When Zn on the Hg site (Zn_Hg) (site 1 of 3) in Cd5Hg3Se4Te4 (space group Pm) (1 in every 6 substituted) is calculated with B1WC, the calculated maximum bandgap in the neighbourhood of the Fermi energy is 0.655 eV and the calculated gap between the highest occupied and lowest unoccupied levels is 0.655 eV.
We ran r²SCAN on the (010) surface of Sr2ScSbO6 (space group P21/c) (5.7 Å film) and found that its electron affinity (EA) is 2.11 eV.
When EuPtGe (space group P2_13) is calculated with r²SCAN, the net magnetization is 2.32 μ_B/atom.
We ran vdW-DF-cx on the (11-20) surface of B2PSb (space group R3m) (6.9 Å film) and found that its calculated band gap is 0.38 eV.
We ran HSE06 on Zr2PdS4 (space group I4_1/amd) and found that its calculated gap between the highest occupied and lowest unoccupied levels is 0.109 eV.
We ran LDA on a neutral Ca vacancy (V_Ca) in matlockite-type calcium hydride chloride (48 atoms/cell) and found that its M_tot per cell is 1.997 μB and its max. atomic spin moment ms is 0.066 μB.
When a slab cut parallel to the (100) plane of BaAg3In (thickness ≈ 8 Å, Au substituted for the outermost Ag) is calculated with PBEsol, the nearest-neighbor distance averaged over all atoms is 2.817 angstrom, the separation of the outermost nuclei along the surface normal is 5.643 angstrom and the nearest-neighbour separation between a substitutional atom and the host film is 2.684 angstrom.
We ran HSE06 on WAlO4 (space group P21/c) and found that its D(E) averaged from about 0.4 eV below to about 0.4 eV above EF is 0.318 states/eV per atom.
We ran LDA on TiMnS4 (space group P2/m) and found that its D(E) averaged from about 0.2 eV below to about 0.2 eV above EF is 0.314 states/eV per atom, its spin polarization near the Fermi level is -26.09 % and its max. atomic spin moment ms is 2.594 μB.
We ran PET-OMat-S (machine-learned potential) on the (100) facet of dibismuth triselenide (Bi2Se3) (space group P2_1/m) (film thickness 21.7 Å) and found that its specific surface energy is 0.08 J m-2.
We ran r²SCAN on Al on the In site (Al_In) in Y2ScInN4 (space group R3m) (1 in every 4 substituted) and found that its cell length a is 3.351 angstrom, its c is 32.29 angstrom, its average of the 6 shortest interatomic distances from the doping site is 2.227 angstrom and its lattice volume change on a per-atom basis is -1.968 %.
We ran r²SCAN on Zn on the Na site (Zn_Na) (site 1 of 2) in weberite-type Na2NiGaF7 (1 in every 8 substituted) (remark: not the ground state; doubtful: the result may have an error that comes from the set-up or the analysis) and found that its average of the 8 shortest interatomic distances from the doping site is 2.413 angstrom.